[GGA-PBE] WMo3SSe7, sheet, +1% biaxial strain in its plane (remark: doubtful): electron affinity = 4.1 eV
[HSE06@PBE] corundum-type In2O3 [R-3c], -1% biaxial strain in the (0001) plane: calculated band gap = 2.8 eV; vs observed: unstrained In2O3 (corundum type, R-3c): band gap = 3.0 eV (approximate)